Calculated properties

Pb2Sn2SeS3, sheet; DFT-PBEsol; mean nearest-neighbor separation: 2.627 Å; thickness t measured between outermost atomic centres: 2.891 Å; lattice parameter a: 5.888 Å; mean shortest distance from S to any other atom: 2.611 Å; mean shortest distance from Se to any other atom: 2.675 Å
ClLi<sub>4</sub>N (R-3m), (11-20)-oriented surface, 5.4 Å thick film; DFT-PBEsol; mean nearest-neighbor separation: 1.983 Å; slab thickness between the outermost nuclei: 5.020 Å; shortest interatomic distance d<sub>min</sub>: 1.850 Å
Ni3Al4 (C2/m), (001) surface, 9.0 Å film; DFT-PBEsol; mean nearest-neighbor separation: 2.375 Å; slab thickness between the outermost nuclei: 7.389 Å; shortest interatomic distance d<sub>min</sub>: 2.340 Å
tetragonal chromium monoboride, (110)-oriented surface, 6.1 Å thick film; DFT-PBEsol (remark: doubtful); mean nearest-neighbor separation: 1.900 Å; slab thickness between the outermost nuclei: 5.099 Å; shortest interatomic distance d<sub>min</sub>: 1.719 Å
perovskite lanthanum lutetium oxide, (100)-oriented surface, 12.0 Å thick film; DFT-PBE; mean nearest-neighbor separation: 2.205 Å; slab thickness between the outermost nuclei: 10.66 Å; shortest interatomic distance d<sub>min</sub>: 2.071 Å
MgO<sub>2</sub>Zn (R-3m), (10-10)-oriented surface, 4.4 Å thick film; DFT-PBE; mean nearest-neighbor separation: 1.910 Å; slab thickness between the outermost nuclei: 4.529 Å; shortest interatomic distance d<sub>min</sub>: 1.780 Å
Co<sub>8</sub>Nb<sub>3</sub> (C2/m), (100)-oriented surface, 8.0 Å thick film; DFT-PBE; mean nearest-neighbor separation: 2.464 Å; slab thickness between the outermost nuclei: 7.268 Å; shortest interatomic distance d<sub>min</sub>: 2.406 Å
palladium(II) bromide (PdBr<sub>2</sub>) (R-3m), nanosheet, 3-layer; rev-vdW-DF2; mean nearest-neighbor separation: 2.642 Å; thickness t measured between outermost atomic centres: 14.31 Å; mean interlayer d-spacing: 5.682 Å